Crystal, Space group, System, Theory, Remark, Result
CuAl2, I4/mcm, "Mn-O pair (Mn on Cu's site and interstitial O), θ phase structure, 96-site supercell, 3.12 Å apart, sharing 2 host neighbours, O beside 4 Al", PBEsol on rescaled r²SCAN geometries, not checked against measurements; the functionals find different magnetic states, binding energy (positive if they attract) -0.074 eV
Ru, No. 194, "C_i-O_i defect pair, 96-site supercell, C–O distance 2.46 Å, 2 shared host neighbors, C coordinated by 6 Ru and O by 4 Ru", RPBE on rescaled r²SCAN geometries, not checked against measurements; may not be converged with the cell's size, binding energy (positive if they attract) -0.261 eV
Mo, Im-3m, "Mg-N pair (Mg on Mo's site and interstitial N), 108-site supercell, 1.91 Å apart, sharing 4 host neighbours, N beside 5 Mo", PBEsol on rescaled r²SCAN geometries, "not checked against measurements; the interaction reaches far, so further shells and periodic images may matter", binding energy (positive if they attract) 0.603 eV
Cu, Fm-3m, "Al-Mo pair (Al on Cu's site and Mo on Cu's site), 108-site supercell, 4.42 Å apart, on lattice sites 4.37 Å apart, sharing 2 host neighbours", DFT (r2SCAN), this method missed its lab check on indium's pairs in Cu and Ag, binding energy (positive if they attract) 0.046 eV
Co, No. 225, "substitutional-interstitial Ti-C pair (Ti on the Co site), 108-site supercell, pair separation 3.05 Å, 3 common host neighbors, C coordinated by 6 Co", DFT (r2SCAN), not checked against measurements; r2SCAN overstates cobalt's moment, binding energy (positive if they attract) 0.195 eV
"one gold atom on an unsupported, defect-free monolayer of 1T-HfSe2", -, -, RPBE on r²SCAN+rVV10 geometries, the same calculation in r2SCAN+rVV10 missed its lab check; may not be converged, "binding energy (at its deepest site, against the free atom, positive if bound) 0.54 eV"
"one cadmium atom on an unsupported, defect-free monolayer of 1T-TiS2", -, -, r²SCAN+rVV10, this method missed its lab check, "binding energy (at its deepest site, against the free atom, positive if bound) 0.66 eV; energy relative to the free atom (at the transition state for passing through) 2.48 eV; energy relative to bulk Cd (at its deepest site) 0.67 eV; energy relative to bulk Cd (at the transition state for passing through) 3.80 eV"
Al, No. 225, "Cu_Al–S_Al pair (with S off-center), 3.11 Å pair in a 108-site cell, parent sites 2.82 Å apart, no host atom common to both first shells, S–Al coordination number 3", PBEsol on rescaled r²SCAN geometries, the same calculation in r2SCAN missed its lab check on indium's pairs in Cu and Ag; may include binding to the vacancy beside S; may not be converged with the k-mesh, binding energy (positive if they attract) 0.013 eV
Ir, No. 225, "O-S pair (both atoms off-center substitutionals on Ir sites), supercell of 108 sites, O and S 3.86 Å apart on sites 3.85 Å apart, no host atom adjacent to both, 3 Ir around O, 4 Ir around S", RPBE on rescaled r²SCAN geometries, the same calculation in r2SCAN missed its lab check on indium's pairs in Cu and Ag; may include binding to the vacancies beside the guests, binding energy (positive if they attract) 0.164 eV
one Re atom on free-standing monolayer 1H-WSe2 with O in place of one Se of the upper face, -, -, rev-vdW-DF2 on r²SCAN+rVV10 geometries, the same calculation in r2SCAN+rVV10 missed its lab check; a lower state that displaces an atom of the sheet isn't counted, "binding energy (at its deepest site, against the free atom, positive if bound) 2.91 eV; energy relative to an adatom on the pristine sheet (at its deepest site) -1.96 eV"
NiSi, No. 62, "pair of Al atoms, each substituting for Si,, structure type: MnP, supercell size: 96 sites", DFT (r2SCAN), not checked against measurements, "binding energy (of the most stable configuration found, positive if they attract) 0.013 eV"
"V adatom on free-standing graphene with a F-passivated six-atom pore (one ring missing), one F on each of the 6 rim atoms", -, -, r²SCAN+rVV10, this method missed its lab check; a lower state that displaces an atom of the sheet isn't counted, "binding energy (at its deepest site, against the free atom, positive if bound) 1.93 eV; energy relative to bulk V (at its deepest site) 2.98 eV; energy relative to an adatom on the pristine sheet (at its deepest site) -0.85 eV"
one Nb atom on free-standing monolayer 1H-MoSe2 with a vacancy of one Mo and all its six Se neighbours, -, -, r²SCAN+rVV10, this method missed its lab check; includes a lasting relaxation of the sheet; the empty opening is metastable, "binding energy (at its deepest site, against the free atom, positive if bound) 8.36 eV; energy relative to the free atom (at the transition state for passing through) -7.58 eV; energy relative to bulk Nb (at its deepest site) -1.60 eV; energy relative to bulk Nb (at the transition state for passing through) -0.82 eV; energy relative to an adatom on the pristine sheet (at its deepest site) -6.17 eV; energy relative to an adatom on the pristine sheet (at the transition state for passing through) -5.38 eV"
single Pb atom on freestanding monolayer 1H-MoS2 with a top-and-bottom S pair both substituted by O, -, -, RPBE on r²SCAN+rVV10 geometries, the same calculation in r2SCAN+rVV10 missed its lab check, "binding energy (at its deepest site, against the free atom, positive if bound) 0.60 eV; energy relative to the free atom (at the transition state for passing through) 6.76 eV; energy relative to an adatom on the pristine sheet (at its deepest site) -0.01 eV; energy relative to an adatom on the pristine sheet (at the transition state for passing through) 7.35 eV"
"one Ti atom adsorbed on a freestanding 1H-MoS2 monolayer bearing one upper-surface V_S, at 4% biaxial tension", -, -, r²SCAN+rVV10, this method missed its lab check, "binding energy (at its deepest site, against the free atom, positive if bound) 5.43 eV; energy relative to the free atom (at the transition state for passing through) -2.68 eV; energy relative to bulk Ti (at its deepest site) -0.55 eV; energy relative to bulk Ti (at the transition state for passing through) 2.19 eV; energy relative to an adatom on the pristine sheet (at its deepest site) -2.48 eV; energy relative to an adatom on the pristine sheet (at the transition state for passing through) 0.26 eV"
single V atom on freestanding 1H-MoTe2 monolayer with one Te vacancy in the top Te layer, -, -, HSE06+rVV10 on r²SCAN+rVV10 geometries, the same calculation in r2SCAN+rVV10 missed its lab check, "binding energy (at its deepest site, against the free atom, positive if bound) 4.40 eV; energy relative to an adatom on the pristine sheet (at its deepest site) -2.75 eV"
one Cd atom on defect-free freestanding single-layer GaSe, -, -, RPBE on r²SCAN+rVV10 geometries, the same calculation in r2SCAN+rVV10 missed its lab check, "binding energy (at its deepest site, against the free atom, positive if bound) -0.16 eV; energy relative to the free atom (at the transition state for passing through) 2.64 eV"
single Ga atom on freestanding 1H-WS2 monolayer with two adjacent S column vacancies (four S atoms missing), -, -, r²SCAN+rVV10, this method missed its lab check, "binding energy (at its deepest site, against the free atom, positive if bound) 2.63 eV; energy relative to the free atom (at the transition state for passing through) -0.84 eV; energy relative to bulk Ga (at its deepest site) 0.40 eV; energy relative to bulk Ga (at the transition state for passing through) 2.19 eV; energy relative to an adatom on the pristine sheet (at its deepest site) -1.67 eV; energy relative to an adatom on the pristine sheet (at the transition state for passing through) 0.12 eV"